La2FeCoGe2C (Cm) | DFT (r2SCAN) | C44: 63.1 GPa | C55: 35.5 GPa | C66: 49.4 GPa | C15: -1.5 GPa | C25: 7.9 GPa | C35: -23.4 GPa
TiLi₂K₄Ge₄O₁₃ (P4nc) | DFT (r2SCAN) | C11: 102 GPa | C12: 25.4 GPa | C13: 29.1 GPa | C33: 85.0 GPa | C44: 30.4 GPa | C66: 27.8 GPa
TiYF₇ (P2₁/c) | DFT (r2SCAN) | C44: 63.6 GPa | C55: 49.8 GPa | C66: 43.1 GPa | C15: 19.2 GPa | C25: -19.2 GPa | C35: 0.7 GPa
WCaF₆ (R3̄) | r2SCAN+U (remark: elastically unstable) | C11: -6.9 GPa | C12: 14.3 GPa | C13: 9.9 GPa | C33: 40.1 GPa | C44: 12.3 GPa | C14: -5.8 GPa
FeMg₄O₅ (P1̄) | r2SCAN+U | C24: 4.1 GPa | C25: 3.2 GPa | C26: -5.9 GPa | C34: 18.0 GPa | C35: -7.3 GPa | C36: -3.3 GPa
Sn₂PdSrGe (I4mm) | DFT (r2SCAN) | C11: 97.5 GPa | C12: 49.1 GPa | C13: 54.5 GPa | C33: 106 GPa | C44: 31.1 GPa | C66: 27.6 GPa
ordered Ba₀.₅Ca₀.₅Ga₂O₄ (Imm2) | DFT (r2SCAN) | C44: 43.3 GPa | C55: 41.3 GPa | C66: 37.2 GPa
Zn₂NiSr₂P₃ (P6₃/mmc) | DFT (r2SCAN) | C11: 152 GPa | C12: 45.3 GPa | C13: 38.8 GPa | C33: 130 GPa | C44: 39.8 GPa
lithium iron(III) oxide (LiFeO₂) (Pna2₁) | r2SCAN+U | C11: 154 GPa | C12: 65.6 GPa | C13: 60.6 GPa | C22: 135 GPa | C23: 55.3 GPa | C33: 138 GPa
ZnTbCsSe₃ (Cmcm) | r2SCAN+rVV10 | C44: 9.8 GPa | C55: 24.9 GPa | C66: 17.9 GPa
ScY (Pmma) | DFT (r2SCAN) | C44: 28.2 GPa | C55: 28.3 GPa | C66: 30.6 GPa
AgRu₂La₆ (C2/m) | DFT (r2SCAN) | C44: 20.4 GPa | C55: 19.4 GPa | C66: 21.2 GPa | C15: -1.8 GPa | C25: -2.4 GPa | C35: -3.0 GPa